1. reaction cyclo[CH2CH2CH2CHCHCH]* → chd* + H* on RuAl(100), chd: 1,3-cyclohexadiene: non-spin-polarized r2SCAN+rVV10//rev-vdW-DF2 in VASP (remark: the same calculation in rev-vdW-DF2 missed its lab check; these minima needn't be the lowest) forward barrier from the local minimum just before the transition state 1.065 eV, reverse barrier from the local minimum just after the transition state 1.134 eV
2. *PH2 → *PH + *H over Ru(0001): non-spin-polarized r2SCAN+rVV10//rev-vdW-DF2 in VASP (remark: the same calculation in rev-vdW-DF2 missed its lab check; these minima needn't be the lowest) forward barrier from the local minimum just before the transition state 0.008 eV, reverse barrier from the local minimum just after the transition state 0.974 eV
3. Al(C2H5)2F dissociation into Al(C2H5)2 and F on NiAl(110): non-spin-polarized r2SCAN+rVV10//rev-vdW-DF2 in VASP (remark: the same calculation in rev-vdW-DF2 missed its lab check; these minima needn't be the lowest) forward barrier from the local minimum just before the transition state 0.565 eV, reverse barrier from the local minimum just after the transition state 0.012 eV
4. the reaction CH3C(C)CH3* → CH3C(C)CH2* + H* on β-Mo2N(001): non-spin-polarized r2SCAN+rVV10//rev-vdW-DF2 in VASP (remark: the same calculation in rev-vdW-DF2 missed its lab check; these minima needn't be the lowest) forward barrier from the local minimum just before the transition state 0.731 eV, reverse barrier from the local minimum just after the transition state 0.784 eV
5. cleavage of SiHCH3 adsorbed on NiSi(111) into CH3 and SiH surface species: non-spin-polarized r2SCAN+rVV10//rev-vdW-DF2 in VASP (remark: the same calculation in rev-vdW-DF2 missed its lab check; these minima needn't be the lowest) forward barrier from the local minimum just before the transition state 0.704 eV, reverse barrier from the local minimum just after the transition state 0.741 eV
6. the reaction cyclo[CH(O)CHCHCHCHCH]* + O* → cyclo[CCHCH(O)CHCHCH]* + OH* on Ir(111): non-spin-polarized r2SCAN+rVV10//rev-vdW-DF2 (remark: the same calculation in rev-vdW-DF2 missed its lab check; these minima needn't be the lowest) forward barrier from the local minimum just before the transition state 1.747 eV, reverse barrier from the local minimum just after the transition state 0.885 eV
7. reaction SiH2Br* → SiH2* + Br* on tetragonal MoSi2(112): non-spin-polarized r2SCAN+rVV10//rev-vdW-DF2 in VASP (remark: the same calculation in rev-vdW-DF2 missed its lab check; these minima needn't be the lowest) forward barrier from the local minimum just before the transition state 0.524 eV, reverse barrier from the local minimum just after the transition state 0.878 eV
8. Al(CH3)F2 dissociation into Al(CH3)F and F on IrAl(110): non-spin-polarized r2SCAN+rVV10//rev-vdW-DF2 (remark: the same calculation in rev-vdW-DF2 missed its lab check; these minima needn't be the lowest) forward barrier from the local minimum just before the transition state 0.784 eV, reverse barrier from the local minimum just after the transition state 0.028 eV